Computed values

compound  theory  remark  result
2D heterostructure WSe2/BiTeI  HSE06 with a spin-orbit shift  unreliable, as it has next to no gap  calculated E_g(BiTeI) 0.974 eV; calculated E_g(WSe2) 1.720 eV
2D heterostructure BiTeCl/WSe2  HSE06 with a spin-orbit shift  unreliable, as it has next to no gap  calculated E_g(WSe2) 1.720 eV; calculated E_g(BiTeCl) 1.337 eV
2D heterostructure BiITe/PtSe2  HSE06 with a spin-orbit shift  -  calculated E_g(PtSe2) 1.741 eV; calculated E_g(BiITe) 0.974 eV
2D heterostructure PtSeS/BiOBr  HSE06 with a spin-orbit shift  -  calculated E_g(BiOBr) 3.008 eV; calculated E_g(PtSeS) 2.111 eV
PtS2 on BiBrTe  HSE06 with a spin-orbit shift  -  calculated E_g(BiBrTe) 1.226 eV; calculated E_g(PtS2) 2.621 eV
2D heterostructure PbI2/TiNBr  HSE06 with a spin-orbit shift  -  calculated E_g(TiNBr) 1.597 eV; calculated E_g(PbI2) 2.450 eV
2D heterostructure Bi2Te2Se/SnS  HSE06 with a spin-orbit shift  unreliable, as it has next to no gap  calculated E_g(SnS) 2.126 eV; calculated E_g(Bi2Te2Se) 0.506 eV
ZrNBr on BiITe  HSE06 with a spin-orbit shift  -  calculated E_g(BiITe) 0.974 eV; calculated E_g(ZrNBr) 2.579 eV
BiOBr on Bi2Te3  HSE06 with a spin-orbit shift  -  calculated E_g(Bi2Te3) 0.439 eV; calculated E_g(BiOBr) 3.008 eV
2D heterostructure Bi2Te2S/phosphorene  HSE06 with a spin-orbit shift  -  calculated E_g(phosphorene) 1.554 eV; calculated E_g(Bi2Te2S) 0.576 eV
Bi2Te2Se on antimonene  HSE06 with a spin-orbit shift  unreliable, as it has next to no gap  calculated E_g(antimonene) 1.466 eV; calculated E_g(Bi2Te2Se) 0.506 eV
2D heterostructure WSeTe/BiTeI  HSE06 with a spin-orbit shift  unreliable, as it has next to no gap  calculated E_g(BiTeI) 0.974 eV; calculated E_g(WSeTe) 1.493 eV